BaLaZn2 in P4/mmm / r2SCAN / site-resolved magnetic moment (La) 0.11 μ_B
K<sub>2</sub>NpBr<sub>4</sub>Cl<sub>2</sub> in C2/m / r2SCAN+rVV10 / distance to the convex hull 15 meV atom⁻¹ / cohesive energy E<sub>c</sub> 3.69 eV/atom / volumetric mass density 4.01 g cm⁻³ / E<sub>form</sub> (SOC) -1.982 eV/atom
francium lead chloride (Fr<sub>2</sub>PbCl<sub>4</sub>) in I4/mmm / r2SCAN+rVV10 / cell volume per atom 39.4 Å³/atom
C<sub>16</sub>H<sub>28</sub>MnN<sub>10</sub>O<sub>10</sub> in P-1 / r2SCAN+rVV10 / O–H nearest-neighbor distance 0.97 Å / C–H nearest-neighbor distance 1.08 Å / C–O nearest-neighbor distance 1.25 Å / nearest-neighbour spacing d(N–N) 1.31 Å / C–N nearest-neighbor distance 1.32 Å / Mn–O nearest-neighbor distance 2.16 Å
Pd2PtB in Pmmn / r2SCAN / plasma frequency 5.67 eV / Fermi-surface rms average of v<sub>F</sub> 6.69 ×10⁵ m/s / bulk resistivity × electron mean free path 11.0 ×10⁻¹⁶ Ω m² / lowest free-carrier plasma energy 4.90 eV / maximum Drude plasma frequency 6.32 eV / resistivity × MFP along the best axis 9.57 ×10⁻¹⁶ Ω m²
palladium copper selenide (Pd<sub>8</sub>Cu<sub>2</sub>Se) in Immm / r2SCAN / average Pd Bader charge -0.07 e / average Cu Bader charge 0.27 e / average Se Bader charge 0.01 e
intermetallic Ca<sub>2</sub>Cu<sub>4</sub>Ga<sub>3</sub> in Cmce / r2SCAN / reflectance at a wavelength of 450 nm 63 % / reflectance at a wavelength of 550 nm 70 % / reflectance at a wavelength of 633 nm 74 % / reflectance at a wavelength of 650 nm 75 %
intermetallic Ba<sub>3</sub>AgSn in P2<sub>1</sub>/m / r2SCAN / nearest-neighbour spacing d(Ag–Ag) 2.89 Å / Ba–Ag nearest-neighbor distance 3.34 Å / Ba–Sn nearest-neighbor distance 3.62 Å
potassium sodium gold antimonide (KNaAuSb) in Amm2 / r2SCAN+rVV10 / hole eff. mass (a direction) 0.77 m₀ / hole mass along the b-axis 0.92 m₀ / hole mass parallel to the c-axis 1.4 m₀
LiVCl<sub>2</sub>F<sub>4</sub> in I4/mmm / r2SCAN+rVV10 / electron mass m* in the basal (ab) plane 8.8 m₀ / effective mass of electrons along the crystallographic c axis 1.5 m₀
Zn2SiO4 in Pnma / r2SCAN / distance to the convex hull 63 meV atom⁻¹ / cohesive energy E<sub>c</sub> 4.91 eV/atom / volumetric mass density 5.02 g cm⁻³; vs experiment: Zn2SiO4 (willemite, R-3): density 4 g/cm³ (specific gravity of mineral)
copper zinc chloride (CuZnCl<sub>3</sub>) in C2/m / HSE06 / theoretical E<sub>g</sub> (direct) 3.35 eV / bandgap calculated with spin–orbit coupling (SOC) 3.28 eV